When Sn2SiC [P3m1, #156] (+2% strain along the [0001] axis, no transverse cell relaxation) is calculated with LDA, the density of states within about 0.2 eV of the Fermi energy is 0.206 states/eV per atom.

We ran GAM on Sn4Ge7Si [P3m1, #156] and found that its density of states within about 0.4 eV of the Fermi energy is 0.145 states/eV per atom.

When CdAlSbS [R3m, #160] is calculated with MS-PBEl, the computed band gap is 0.67 eV.

We ran r2SCAN on NbSiP [P4/nmm, #129] and found that its density ρ is 5.537 g/cm³, its mean nearest-neighbour distance is 2.553 Å, its lattice parameter a is 3.429 Å, its lattice parameter c is 7.753 Å and its average nearest-neighbor distance at the 9-coordinate P site is 2.773 Å.

When Y2BiSbS6 [Pm, #6] is calculated with PBEsol, the atomic volume is 22.8 Å³ per atom.

We ran LDA on Sc4AsSe3 [Cmmm, #65] (+2% (001) biaxial strain) and found that its density of states within about 0.2 eV of the Fermi energy is 0.508 states/eV per atom.

When Zr4AuCu [Cmmm, #65] is calculated with WC, the computed band gap is 0.00 eV.

We ran HISS on TiSiO4 [I41/a, #88] (in the unit cell of ZrSiO4) and found that its computed band gap is 4.55 eV.